Simulation summary

1. a-InGaZnO<sub>4</sub> (low density, 4.75 g/cc), O atom (bonded to 1 In, 1 Ga and 2 Zn; 3.17 Å from the defect) at interstitial H (charge +1; as a hydroxyl; nearest metals Zn at 2.4 Å, Zn at 2.4 Å, Ga at 2.7 Å, In at 2.9 Å and Zn at 3.4 Å): DFT-r2SCAN (remark: not checked against measurements; a learned potential made the glass; without the cell's charged background, about 0.2 eV higher per unit of positive charge; with the core hole its sign may differ) initial-state O 1s core-level shift (CLS) from the mean O binding energy in the defect-free film 0.36 eV, initial-state O 1s core-level shift (CLS) from the same atom's binding energy in the pristine structure 0.16 eV